| compound | symmetry | system | theory | result |
|---|---|---|---|---|
| ZnCrP₂O₇ | P2₁/c | temperature: 300, grain: 50 | r2SCAN+U | four-phonon contribution to the total scattering rate of heat-carrying phonons at 300 K (BTE, r2SCAN+U) 20.0 %; Λ50 (r2SCAN+U phonon BTE, 300 K) 13.5 nm; fraction of bulk lattice thermal conductivity retained at a grain size of 50 nm (300 K, r2SCAN+U) 77.4 % |
| jacobsite (MnFe₂O₄) | - | temperature: 300 | r2SCAN+U | four-phonon contribution to the total scattering rate of heat-carrying phonons at 300 K (BTE, r2SCAN+U) 4.6 %; Λ50 (r2SCAN+U phonon BTE, 300 K) 118.5 nm |
| Ag₂CuMnO₄ | C2/m | temperature: 300, grain: 20 | r2SCAN+U | four-phonon contribution to the total scattering rate of heat-carrying phonons at 300 K (BTE, r2SCAN+U) 16.6 %; Λ50 (r2SCAN+U phonon BTE, 300 K) 31.1 nm |
| MnGa2O4 | Fd-3m | temperature: 300 | r2SCAN+U | four-phonon contribution to the total scattering rate of heat-carrying phonons at 300 K (BTE, r2SCAN+U) 4.0 %; Λ50 (r2SCAN+U phonon BTE, 300 K) 109.4 nm |
| NiAu₂GeO₄ | P2/c | temperature: 300 | r2SCAN+U | four-phonon contribution to the total scattering rate of heat-carrying phonons at 300 K (BTE, r2SCAN+U) 12.4 %; Λ50 (r2SCAN+U phonon BTE, 300 K) 56.0 nm |
| double perovskite LiLa₂NbO₆ | - | - | r2SCAN+U | four-phonon contribution to the total scattering rate of heat-carrying phonons at 300 K (BTE, r2SCAN+U) 8.5 % |
| forsterite (Mg2SiO4) | Pnma | - | r2SCAN+U | four-phonon contribution to the total scattering rate of heat-carrying phonons at 300 K (BTE, r2SCAN+U) 4.0 % |
| Ni₇O₈ | Fm3̄m | temperature: 300 | r2SCAN+U | four-phonon contribution to the total scattering rate of heat-carrying phonons at 300 K (BTE, r2SCAN+U) 3.6 %; Λ50 (r2SCAN+U phonon BTE, 300 K) 103.7 nm |